| crystal | system | theory | remark | result |
|---|---|---|---|---|
| O vacancy with 2 H atoms added near the interface between amorphous Al2O3 and β-Ga2O3(-201) | within non-crystalline Al2O3, 3.1 Å from interface no. 1 | HSE06 hybrid DFT | one site in one model; the passivant doesn't stay bonded at the defect; its depth differs with its charge; this method missed its lab check | E(+4/+2) − E_V(β-Ga2O3) 3.03 eV |
| V_O+NH defect near the interface of a-SiO2 on β-Ga2O3(-201) | β-Ga2O3, d = 1.0 Å from interface 1 | HSE06 hybrid DFT | one site in one model; the passivant doesn't stay bonded at the defect; includes a wider rearrangement of the stack; an unsure charge correction; this method missed its lab check | E(+6/0) − E_V(β-Ga2O3) 1.61 eV |